DFT results

When Ca3PbGe2O8 (space group No. 5) is calculated with DFT (PBEsol), the polycrystalline transverse sound velocity is 2.624 km s⁻¹ and the θD from the mean sound velocity is 360.6 K. We ran DFT (LDA) on Mg3Zn3B2N6 (space group No. 107) and found that its electronic density of states near the Fermi level (within about 0.4 eV) is 0.121 states/eV per atom. We ran HISS on the (100) surface of Ti2Pd2In (space group P4/mbm) (11.0 Å film) and found that its vacuum work function is 3.78 eV. We ran DFT (r2SCAN) on a nitrogen dopant on a phosphorus site (site 1 of 2) in Ga7P2As3Sb2 (space group No. 160) (25% N) and found that its computed energy of the lowest unoccupied state relative to the highest occupied state is 0.000 eV. When a neutral titanium interstitial in Ba2TiNbO6 (space group No. 225) (40-atom cell) is calculated with DFT (r2SCAN), the greatest distance moved by any host atom is 0.413 angstrom. When CaYSe2 (space group No. 123) is calculated with HISS, the bulk modulus B is 70 GPa. When a (001) slab of MgB2C2 (space group No. 58) (9.7 Å film) is calculated with PBEsol+D3(BJ) (remark: doubtful: it includes the strain energy of another functional's geometry), the E_surf is 3.08 J/m2. We ran DFT (r2SCAN) on Ca2SnTe3 (space group No. 164) and found that its harmonic mean of the directional hole effective masses is 0.344 m0. We ran DFT (r2SCAN) on a neutral rhodium vacancy in RhAg7 (space group No. 225) (32-atom cell) and found that its electronic density of states near the Fermi level (within about 0.4 eV) is 0.386 states/eV per atom. We ran DFT (r2SCAN) on Ni9Si2Sb (space group P4/mmm) (remark: doubtful: the average over energy may be far from the value at the Fermi level itself, and can even change the other way) and found that its electronic density of states near the Fermi level (within about 0.4 eV) is 0.588 states/eV per atom. We ran r2SCAN+SOC on a (001) slab of Pt2Au2Cu3 (space group No. 2) (12.3 Å film) and found that its electronic density of states near the Fermi level (within about 0.2 eV) is 0.448 states/eV per atom. When Co2PdNi4 (space group No. 166) is calculated with DFT (PBEsol), the electronic density of states near the Fermi level (within about 0.2 eV) is 1.290 states/eV per atom, the near-EF spin polarization is -73.58 %, the Voigt–Reuss–Hill shear modulus is 107.9 GPa, the VRH Young's modulus is 279.1 GPa, the C11 is 400.5 GPa and the C12 is 157.2 GPa.